First-principles data

r²SCAN+rVV10 run on (101)-oriented α-cristobalite SiO2 with 2.4 O–TMS and 2.4 OH surface groups per 100 Å², band of the bend of OH bonded to Si (mixed with the rock of CH3 bonded to Si; 2 modes per cell), supercell cross-section 1.6 nm² (remark: one of several forms of this termination; less sure, as it couples to atoms that were held) finished: contribution of the assigned motion to the band = 42 %